Computed values

| compound | space group | system | theory | remark | result |
|---|---|---|---|---|---|
| zinc-blende gallium(III) antimonide | F-43m, no. 216 | (Ga_Sb + H_i) complex, charge -1, Cs but nearly C3v symmetry, local vibrational mode: the highest of 5, an asymmetric Ga-H-Ga stretch | r²SCAN | - | kinetic energy distribution (KED) fraction for the H atom in the defect 0.99; angular deviation from ⟨111⟩ of the motion of the hydrogen atom in the defect 0 deg |
| sphalerite (zinc monosulfide) | - | (H_i + H_i) complex, charge 0, D2d symmetry, local vibrational mode: the highest of 4, mainly a stretch of H-H | r²SCAN | - | fraction of the mode's kinetic energy on one of the two H atoms of the defect 0.50; mode kinetic energy fraction on the second of the defect's two H atoms 0.50; angle between ⟨100⟩ and the displacement of the other of the two H atoms in the defect 1 deg |
| zinc-blende indium monophosphide | - | (B_In + H_i) complex, charge -1, C3v symmetry, local vibrational mode: the 5th highest of 7 found about its light atoms, mostly of atoms other than the defect's H and B, degenerate, in a phonon gap | r²SCAN | the defect has a further local mode, which wasn't calculated | fraction of the mode's kinetic energy on a P atom 2.07 Å from the defect's B atom (largest fraction among 3 such atoms) 0.18; normalized kinetic energy distribution (KED) weight of the P atom contributing most to the mode out of 3 nearby 0.13; modal KE fraction (nearby P, 2nd highest value of 3) 0.11; fraction of the mode's kinetic energy on a P atom 2.07 Å from the defect's B atom (2nd largest fraction among 3 such atoms) 0.10; squared amplitude of the normalized mass-weighted eigenvector on a nearby P atom (3rd largest value among 3 such atoms) 0.07; mode KE fraction on one P at 2.07 Å from defect B (3rd highest of 3 values) 0.06 |
| 2H-WSe2 | P63/mmc | N on Se's site next to P on Se's site, 2H polytype, at the measured lattice, charge 0, C1 symmetry, local vibrational mode: the 5th highest of 7 | r²SCAN | - | kinetic energy distribution (KED) fraction for the P atom in the defect 0.88; kinetic energy distribution (KED) fraction for one tungsten atom 2.41 Å from the defect's phosphorus 0.08; kinetic energy distribution (KED) fraction for one tungsten atom 2.40 Å from the defect's phosphorus 0.03; vibration angle of the defect's P atom with respect to the c-axis 83 deg |
| beta-Ga2O3 | C2/m | C on O's site next to Li on Ga's site, charge +2, at a 6-fold site of Ga, 3-fold site of O and a 4-fold site of O, C1 symmetry, local vibrational mode: the 2nd highest of 3, mainly a stretch of O-C | r²SCAN | the structure may be metastable in r2SCAN | kinetic energy distribution (KED) fraction for the C atom in the defect 0.59; fraction of the mode's kinetic energy on one O atom 1.30 Å from the defect C atom 0.30; fraction of the mode's kinetic energy on one O atom 1.28 Å from the defect C atom 0.10 |
| monoclinic zirconium(IV) oxide | - | Li_Zr, charge -1, C1 symmetry, local vibrational mode: the only one, mainly a stretch of O-O | r²SCAN | - | kinetic energy distribution (KED) fraction for the O atom in the defect 0.51; modal KE fraction (O neighbor, 1.48 Å from defect O) 0.48 |
| diamond-cubic Ge | Fd-3m | B on Ge's site next to Si on Ge's site, at the measured lattice, charge -1, C3v symmetry, local vibrational mode: the 2nd highest of 4, 2-fold degenerate | r²SCAN | - | kinetic energy distribution (KED) fraction for the B atom in the defect 0.92; kinetic energy distribution (KED) fraction for the Si atom in the defect 0.02 |
| α-quartz germanium(IV) oxide | P3121, no. 152 | (Si_Ge + Si_Ge) complex, charge 0, C1 symmetry, local vibrational mode: the 15th highest of 16, in a phonon gap | r²SCAN | - | fraction of the mode's kinetic energy on an O atom 1.62 Å from the defect's Si (largest fraction among 3 such atoms) 0.20; fraction of the mode's kinetic energy on an O atom 1.63 Å from the defect's Si (largest fraction among 3 such atoms) 0.12; mode kinetic energy fraction on O at 1.62 Å from the defect Si atom (2nd highest value among 3 such neighbors) 0.10; mode kinetic energy fraction on O at 1.63 Å from the defect Si atom (2nd highest value among 3 such neighbors) 0.09; fraction of the mode's kinetic energy on one of the two Si atoms of the defect 0.09; mode kinetic energy fraction on the second of the defect's two Si atoms 0.06 |
| rock-salt magnesium monoxide | - | (B_Mg + Ga_Mg) complex, charge +2, Cs symmetry, local vibrational mode: the 3rd highest of 4, mostly of atoms other than the defect's B | r²SCAN | - | fraction of the mode's kinetic energy on an O atom 1.41 Å from the defect's B (largest fraction among 3 such atoms) 0.32; mode kinetic energy fraction on O at 1.41 Å from the defect B atom (2nd highest value among 3 such neighbors) 0.31; kinetic energy distribution (KED) fraction for the 3rd most contributing of 3 O atoms located 1.41 Å from the defect B 0.31; kinetic energy distribution (KED) fraction for the B atom in the defect 0.04 |
| zinc-blende AlAs | F-43m | O on As's site, charge +1, C3v symmetry, local vibrational mode: the 5th highest of 5, 2-fold degenerate, in a phonon gap | r²SCAN | the structure may be metastable in r2SCAN | fraction of the mode's kinetic energy on an Al atom 1.94 Å from the defect's O (largest fraction among 3 such atoms) 0.15; mode kinetic energy fraction on Al at 1.94 Å from the defect O atom (2nd highest value among 3 such neighbors) 0.15; kinetic energy distribution (KED) fraction for the 3rd most contributing of 3 Al atoms located 1.94 Å from the defect O 0.15; kinetic energy distribution (KED) fraction for the O atom in the defect 0.12; normalized kinetic energy distribution (KED) weight of the As atom contributing most to the mode out of 3 nearby 0.05; modal KE fraction (nearby As, 2nd highest value of 3) 0.05 |
| cubic yttrium sesquioxide | Ia-3, no. 206 | (Hf_Y + Si_Y) complex, charge 0, C1 symmetry, local vibrational mode: the 2nd highest of 3, mainly a stretch of O-Si | r²SCAN | - | fractional contribution to the mode's kinetic energy from the larger contributor of 2 oxygen atoms 1.70 Å from the defect's silicon 0.55; kinetic energy distribution (KED) fraction for the Si atom in the defect 0.35; fractional contribution to the mode's kinetic energy from the smaller contributor of 2 oxygen atoms 1.70 Å from the defect's silicon 0.03; angular deviation from ⟨100⟩ of the motion of the silicon atom in the defect 26 deg |
| 4H-SiC | P63mc | Si on C's site next to Si on C's site, 4H polytype, charge 0, Cs symmetry, local vibrational mode: the highest of 5, in a phonon gap | r²SCAN | - | kinetic energy distribution (KED) fraction for the Si atom in the defect 0.33; fractional contribution to the mode's kinetic energy from one Si neighbor 2.15 Å from the defect Si (top contributor of 2 such neighbors) 0.21; normalized kinetic energy distribution (KED) weight of the Si atom contributing most to the mode out of 4 nearby 0.14; E_kin(atom)/E_kin(mode) for Si at 2.15 Å from the defect Si (smaller ratio of 2 such atoms) 0.06; modal KE fraction (nearby Si, 2nd highest value of 4) 0.04; squared amplitude of the normalized mass-weighted eigenvector on a nearby Si atom (3rd largest value among 4 such atoms) 0.03 |
| wurtzite GaN | P63mc | Be on Ga's site next to interstitial F, charge 0, C1 symmetry, local vibrational mode: the 2nd highest of 5 | r²SCAN | may lie within the host's longitudinal optical band | kinetic energy distribution (KED) fraction for the Be atom in the defect 0.40; fraction of the mode's kinetic energy on one N atom 1.74 Å from the defect Be atom 0.08; kinetic energy distribution (KED) fraction for the F atom in the defect 0.08; fraction of the mode's kinetic energy on one N atom 1.72 Å from the defect Be atom 0.07; fraction of the mode's kinetic energy on one N atom 1.80 Å from the defect Be atom 0.04; vibration angle of the defect's Be atom with respect to the c-axis 87 deg |
| molybdenite (moly disulfide) | P63/mmc, no. 194 | (O_S + Ti_Mo) complex, 2H polytype, at the measured lattice, charge -2, Cs symmetry, local vibrational mode: the 2nd highest of 3 | r²SCAN | may lie within the host's longitudinal optical band | kinetic energy distribution (KED) fraction for the O atom in the defect 0.84; kinetic energy distribution (KED) fraction for one titanium atom 2.02 Å from the defect's oxygen 0.05; kinetic energy distribution (KED) fraction for one molybdenum atom 2.06 Å from the defect's oxygen 0.04; kinetic energy distribution (KED) fraction for one molybdenum atom 2.05 Å from the defect's oxygen 0.04; vibration angle of the defect's O atom with respect to the c-axis 90 deg |
| wurtzite zinc monoxide | P63mc, no. 186 | (Al_Zn + Cu_Zn) complex, charge +1, Cs symmetry, local vibrational mode: the 7th highest of 7, in a phonon gap | r²SCAN | - | kinetic energy distribution (KED) fraction for the Al atom in the defect 0.29; fraction of the mode's kinetic energy on one O atom 1.80 Å from the defect Al atom 0.13; fractional contribution to the mode's kinetic energy from the larger contributor of 2 oxygen atoms 1.79 Å from the defect's aluminum 0.09; fraction of the mode's kinetic energy on a nearby Zn atom 0.07; fraction of the mode's kinetic energy on one O atom 1.77 Å from the defect Al atom 0.07; fractional contribution to the mode's kinetic energy from the smaller contributor of 2 oxygen atoms 1.79 Å from the defect's aluminum 0.07 |
| bixbyite diindium trioxide | Ia-3, no. 206 | (Mg_In + Si_In) complex, charge 0, C1 symmetry, local vibrational mode: the 3rd highest of 6 found about its light atoms | r²SCAN | the structure may be metastable in r2SCAN; further local modes may be missing | fractional contribution to the mode's kinetic energy from the larger contributor of 2 oxygen atoms 1.69 Å from the defect's silicon 0.42; kinetic energy distribution (KED) fraction for the Si atom in the defect 0.32; fractional contribution to the mode's kinetic energy from the smaller contributor of 2 oxygen atoms 1.69 Å from the defect's silicon 0.12; fraction of the mode's kinetic energy on one O atom 1.67 Å from the defect Si atom 0.05; angular deviation from ⟨110⟩ of the motion of the silicon atom in the defect 19 deg |
| hexagonal La2O3 | P-3m1 | Al on La's site next to Al on La's site, charge 0, Ci but nearly C2h symmetry, local vibrational mode: the highest of 7 | r²SCAN | - | mode kinetic energy fraction on the second of the defect's two Al atoms 0.25; fraction of the mode's kinetic energy on one of the two Al atoms of the defect 0.22; fraction of the mode's kinetic energy on an O atom 1.77 Å from the defect's Al (largest fraction among 4 such atoms) 0.17; mode kinetic energy fraction on O at 1.77 Å from the defect Al atom (2nd highest value among 4 such neighbors) 0.14; kinetic energy distribution (KED) fraction for the 3rd most contributing of 4 O atoms located 1.77 Å from the defect Al 0.09; 4th largest fractional contribution to the kinetic energy of the mode among the 4 oxygen atoms 1.77 Å from the defect's aluminum atom 0.09 |
| zinc-blende gallium monophosphide | - | (N_P + Si_Ga) complex, charge -1, Cs symmetry, local vibrational mode: the 7th highest of 8, in a phonon gap | r²SCAN | - | kinetic energy distribution (KED) fraction for the Si atom in the defect 0.21; fraction of the mode's kinetic energy on a P atom 2.43 Å from the defect's Si atom (larger fraction of 2 such atoms) 0.16; squared amplitude of the normalised mass-weighted eigenvector on a P atom 2.43 Å from the defect Si, smaller of 2 such values 0.13; fraction of the mode's kinetic energy on a nearby Ga atom 0.06; angular deviation from ⟨110⟩ of the motion of the silicon atom in the defect 2 deg |
| zinc-blende GaAs | F-43m | O on As's site next to Si on Ga's site, charge 0, Cs symmetry, local vibrational mode: the 4th highest of 4 | r²SCAN | - | kinetic energy distribution (KED) fraction for the Si atom in the defect 0.62; kinetic energy distribution (KED) fraction for the O atom in the defect 0.13; kinetic energy distribution (KED) fraction for one gallium atom 1.97 Å from the defect's oxygen 0.10; fraction of the mode's kinetic energy on one As atom 2.52 Å from the defect Si atom 0.04; fractional contribution to the mode's kinetic energy from the larger contributor of 2 arsenic atoms 2.38 Å from the defect's silicon 0.02; fractional contribution to the mode's kinetic energy from the smaller contributor of 2 arsenic atoms 2.38 Å from the defect's silicon 0.02 |
| cuprite (red copper oxide) | - | (Zn_Cu + H_i) complex, charge 0, C1 but nearly Cs symmetry, local vibrational mode: the 2nd highest of 3 | r²SCAN | the structure may be metastable in r2SCAN | kinetic energy distribution (KED) fraction for the H atom in the defect 0.79; mode kinetic energy fraction on the larger contributor of 2 nearby O atoms 0.09; normalised kinetic energy distribution (KED) weight of the O atom contributing less to the mode out of 2 nearby 0.07; angular deviation from ⟨111⟩ of the motion of the hydrogen atom in the defect 12 deg |
| cubic diamond (carbon) | - | (O_C + Sn_C) complex, charge -2, C1 but nearly Cs symmetry, local vibrational mode: the only one found about its light atoms, mainly a stretch of C-O | r²SCAN | - | kinetic energy distribution (KED) fraction for the O atom in the defect 0.49; kinetic energy distribution (KED) fraction for one carbon atom 1.26 Å from the defect's oxygen 0.47; angular deviation from ⟨111⟩ of the motion of the oxygen atom in the defect 3 deg |